Simulation summary

Formula  Space group  Method  Result
Ti-Ir-In compound Ti$_2$Ir$_3$In$_2$  R$\bar{3}$m  DFT-r2SCAN  a-axis plasma energy 3.5 eV; c-axis plasma frequency 4.0 eV
LiNi$_2$P$_2$ (lithium nickel phosphide)  I4/mmm  DFT-r2SCAN  plasma frequency 4.5 eV; rms Fermi velocity 0.46 ×10⁶ m/s; sum of the spin-up and spin-down DOS at the Fermi energy 0.48 per eV per atom; electron-phonon coupling strength 0.38; transport electron-phonon coupling constant 0.41; phonon energy ħω where cumulative λ$_{tr}$(ω) reaches λ$_{tr}$/2 20 meV
La-Sn compound La$_3$Sn$_7$  Cmmm  PBEsol + spin-orbit coupling  plasma frequency 3.6 eV; rms Fermi velocity 0.46 ×10⁶ m/s; sum of the spin-up and spin-down DOS at the Fermi energy 0.63 per eV per atom; electron-phonon coupling strength 0.63; transport electron-phonon coupling constant 0.65; phonon energy ħω where cumulative λ$_{tr}$(ω) reaches λ$_{tr}$/2 9.3 meV
Sc$_4$Bi$_3$Te (scandium bismuth telluride)  Cmmm  DFT-r2SCAN  plasma frequency 3.2 eV; rms Fermi velocity 0.57 ×10⁶ m/s; logarithmic moment ω$_{ln}$ of the Eliashberg function 16 meV; α²F(ω)/ω-weighted RMS phonon energy 19 meV; λ⟨ω²⟩ 66 meV²; λ-weighted median phonon energy 20 meV
Sc-Co-Ni-Al compound Sc$_2$CoNiAl  Imm2  DFT-r2SCAN  a-axis plasma energy 5.8 eV; plasma energy ħω_p in the b direction 3.7 eV; c-axis plasma frequency 2.8 eV
ordered Zr$_{0.125}$Ti$_{0.875}$N  Fm$\bar{3}$m  DFT-r2SCAN  plasma frequency 7.2 eV; rms Fermi velocity 0.69 ×10⁶ m/s; logarithmic moment ω$_{ln}$ of the Eliashberg function 31 meV; α²F(ω)/ω-weighted RMS phonon energy 39 meV; λ⟨ω²⟩ 1200 meV²; λ-weighted median phonon energy 28 meV
Hf$_2$Zr$_2$C$_3$ (hafnium zirconium carbide)  C2/m  DFT-r2SCAN  plasma frequency 3.7 eV; rms Fermi velocity 0.49 ×10⁶ m/s; sum of the spin-up and spin-down DOS at the Fermi energy 0.32 per eV per atom; electron-phonon coupling strength 0.33; transport electron-phonon coupling constant 0.36; phonon energy ħω where cumulative λ$_{tr}$(ω) reaches λ$_{tr}$/2 29 meV
Heusler Ni$_2$HfSn  -  PBEsol + spin-orbit coupling  plasma frequency 4.1 eV; rms Fermi velocity 0.45 ×10⁶ m/s; logarithmic moment ω$_{ln}$ of the Eliashberg function 9.8 meV; α²F(ω)/ω-weighted RMS phonon energy 12 meV; λ⟨ω²⟩ 76 meV²; λ-weighted median phonon energy 9.1 meV
Ba-Bi compound Ba$_2$Bi  I4/mmm  PBEsol + spin-orbit coupling  plasma frequency 1.8 eV; rms Fermi velocity 0.29 ×10⁶ m/s; sum of the spin-up and spin-down DOS at the Fermi energy 0.67 per eV per atom; electron-phonon coupling strength 0.52; transport electron-phonon coupling constant 0.61; phonon energy ħω where cumulative λ$_{tr}$(ω) reaches λ$_{tr}$/2 4.9 meV
Ni-Rh-Zn compound NiRh$_4$Zn$_5$  P4/mmm  DFT-r2SCAN  plasma frequency 5.9 eV; rms Fermi velocity 0.65 ×10⁶ m/s; sum of the spin-up and spin-down DOS at the Fermi energy 0.41 per eV per atom; electron-phonon coupling strength 0.16; transport electron-phonon coupling constant 0.18; phonon energy ħω where cumulative λ$_{tr}$(ω) reaches λ$_{tr}$/2 14 meV
Y2ZrN3  P-3m1  DFT-r2SCAN  a-axis plasma energy 5.2 eV; c-axis plasma frequency 3.5 eV
Al$_5$Si (aluminum silicide)  Cmmm  DFT-r2SCAN  a-axis plasma energy 11 eV; plasma energy ħω_p in the b direction 11 eV; c-axis plasma frequency 11 eV
ordered Ta$_{0.5}$Nb$_{0.5}$Pt  Cmmm  DFT-r2SCAN  plasma frequency 6.5 eV; rms Fermi velocity 0.70 ×10⁶ m/s; sum of the spin-up and spin-down DOS at the Fermi energy 0.53 per eV per atom; electron-phonon coupling strength 0.33; transport electron-phonon coupling constant 0.38; phonon energy ħω where cumulative λ$_{tr}$(ω) reaches λ$_{tr}$/2 17 meV
Hf$_2$Si (dihafnium silicide)  I4/mcm  DFT-r2SCAN  a-axis plasma energy 2.8 eV; c-axis plasma frequency 4.8 eV
LaPdHg  P-62m  PBEsol + spin-orbit coupling  plasma frequency 3.2 eV; rms Fermi velocity 0.36 ×10⁶ m/s; sum of the spin-up and spin-down DOS at the Fermi energy 0.71 per eV per atom; electron-phonon coupling strength 0.46; transport electron-phonon coupling constant 0.46; phonon energy ħω where cumulative λ$_{tr}$(ω) reaches λ$_{tr}$/2 9.6 meV
WN (tungsten mononitride)  Cm  PBEsol + spin-orbit coupling  plasma frequency 2.2 eV; rms Fermi velocity 0.43 ×10⁶ m/s; logarithmic moment ω$_{ln}$ of the Eliashberg function 29 meV; α²F(ω)/ω-weighted RMS phonon energy 46 meV; λ⟨ω²⟩ 300 meV²; λ-weighted median phonon energy 24 meV
YZn3Si  I4mm  DFT-r2SCAN  plasma frequency 4.2 eV; rms Fermi velocity 0.80 ×10⁶ m/s; logarithmic moment ω$_{ln}$ of the Eliashberg function 16 meV; α²F(ω)/ω-weighted RMS phonon energy 21 meV; λ⟨ω²⟩ 86 meV²; λ-weighted median phonon energy 15 meV
La-Ni-Pd-Sn compound La$_3$NiPd$_2$Sn$_3$  P$\bar{6}$2m  PBEsol + spin-orbit coupling  plasma frequency 2.0 eV; rms Fermi velocity 0.37 ×10⁶ m/s; sum of the spin-up and spin-down DOS at the Fermi energy 0.24 per eV per atom; electron-phonon coupling strength 0.14; transport electron-phonon coupling constant 0.14; phonon energy ħω where cumulative λ$_{tr}$(ω) reaches λ$_{tr}$/2 12 meV
ZrFe6Ge6  P6/mmm  DFT-PBEsol  plasma energy of the carriers of each spin 1.5 eV; per-spin electronic density of states D(E$_F$) 0.31 per eV per atom; EPC constant λ (each spin) 0.54; spin-resolved λ$_{tr}$ (either spin channel) 0.56
Ta-Ru compound TaRu$_3$  Pm$\bar{3}$m  DFT-r2SCAN  plasma frequency 8.0 eV; rms Fermi velocity 0.61 ×10⁶ m/s; sum of the spin-up and spin-down DOS at the Fermi energy 0.97 per eV per atom; electron-phonon coupling strength 0.76; transport electron-phonon coupling constant 0.75; phonon energy ħω where cumulative λ$_{tr}$(ω) reaches λ$_{tr}$/2 17 meV
Ti$_3$SiC$_2$ (titanium silicon carbide)  P6$_3$/mmc  DFT-r2SCAN  plasma frequency 4.3 eV; rms Fermi velocity 0.48 ×10⁶ m/s; sum of the spin-up and spin-down DOS at the Fermi energy 0.37 per eV per atom; electron-phonon coupling strength 0.39; transport electron-phonon coupling constant 0.41; phonon energy ħω where cumulative λ$_{tr}$(ω) reaches λ$_{tr}$/2 34 meV
Y-Pd-Ga compound YPdGa  Pnma  DFT-r2SCAN  a-axis plasma energy 4.1 eV; plasma energy ħω_p in the b direction 4.1 eV; c-axis plasma frequency 3.1 eV
Zr6N  P-31m  DFT-r2SCAN  plasma frequency 2.5 eV; rms Fermi velocity 0.24 ×10⁶ m/s; sum of the spin-up and spin-down DOS at the Fermi energy 0.87 per eV per atom; electron-phonon coupling strength 0.59; transport electron-phonon coupling constant 0.52; phonon energy ħω where cumulative λ$_{tr}$(ω) reaches λ$_{tr}$/2 17 meV
V$_4$GaC$_3$ (vanadium gallium carbide)  P6$_3$/mmc  DFT-r2SCAN  a-axis plasma energy 3.0 eV; c-axis plasma frequency 1.5 eV
Pt-Rh-Sn compound Pt$_2$RhSn  P4/mmm  PBEsol + spin-orbit coupling  plasma frequency 3.4 eV; rms Fermi velocity 0.30 ×10⁶ m/s; sum of the spin-up and spin-down DOS at the Fermi energy 0.74 per eV per atom; electron-phonon coupling strength 0.38; transport electron-phonon coupling constant 0.41; phonon energy ħω where cumulative λ$_{tr}$(ω) reaches λ$_{tr}$/2 12 meV
BaNi2Ga  R-3m  DFT-r2SCAN  plasma frequency 3.7 eV; rms Fermi velocity 0.51 ×10⁶ m/s; sum of the spin-up and spin-down DOS at the Fermi energy 0.42 per eV per atom; electron-phonon coupling strength 0.26; transport electron-phonon coupling constant 0.28; phonon energy ħω where cumulative λ$_{tr}$(ω) reaches λ$_{tr}$/2 13 meV
Rh$_4$AlSi$_3$ (rhodium aluminum silicide)  R3  DFT-r2SCAN  a-axis plasma energy 3.0 eV; c-axis plasma frequency 3.2 eV
Sm-Au-Al compound SmAuAl  Pnma  DFT-r2SCAN  a-axis plasma energy 2.8 eV; plasma energy ħω_p in the b direction 4.2 eV; c-axis plasma frequency 3.0 eV
β-WB  Cmcm  DFT-r2SCAN  plasma frequency 7.4 eV; rms Fermi velocity 0.76 ×10⁶ m/s; logarithmic moment ω$_{ln}$ of the Eliashberg function 24 meV; α²F(ω)/ω-weighted RMS phonon energy 36 meV; λ⟨ω²⟩ 870 meV²; λ-weighted median phonon energy 19 meV
A15 V$_3$Rh  -  DFT-r2SCAN  plasma frequency 3.8 eV; rms Fermi velocity 0.39 ×10⁶ m/s; sum of the spin-up and spin-down DOS at the Fermi energy 0.48 per eV per atom; electron-phonon coupling strength 0.28; transport electron-phonon coupling constant 0.30; phonon energy ħω where cumulative λ$_{tr}$(ω) reaches λ$_{tr}$/2 26 meV
PuSi$_2$ (plutonium disilicide)  P6/mmm  DFT-PBEsol  plasma energy of the carriers of each spin 1.3 eV; per-spin electronic density of states D(E$_F$) 0.97 per eV per atom; EPC constant λ (each spin) 0.12; spin-resolved λ$_{tr}$ (either spin channel) 0.18
NiPdAs (nickel palladium arsenide)  P$\bar{6}$2m  DFT-r2SCAN  plasma frequency 4.0 eV; rms Fermi velocity 0.37 ×10⁶ m/s; sum of the spin-up and spin-down DOS at the Fermi energy 0.63 per eV per atom; electron-phonon coupling strength 0.51; transport electron-phonon coupling constant 0.56; phonon energy ħω where cumulative λ$_{tr}$(ω) reaches λ$_{tr}$/2 11 meV